DFT results

1. (001)-oriented polar orthorhombic Hf0.5Zr0.5O2 (space group Pca2_1) between short-circuited titanium-terminated TiN(111) electrodes, 8 cation planes thick, ordered alloy, rock-salt TiN strained to fit the film, abrupt single-domain model, polarization counted from cubic fluorite, with Sc in place of all the outermost cations and 1/2 O removed for each outermost cation at its top interface, polarized away from the top interface, at the interface that the polarization points toward: r²SCAN+rVV10 (remark: not checked against measurements; the film became distorted at an interface; the film reconstructed here) areal density of contacts from the film's Zr to the electrode's Ti 13.9 per nm², shortest length of contacts from the film's Zr to the electrode's Ti 2.90 Å, mean length of contacts from the film's Zr to the electrode's Ti 3.39 Å